DFT results

crystal; theory; cell volume per atom [Å^3/atom]
ilmenite-type O3SnZn; MACE-MPA-0 (machine-learned potential); 11.9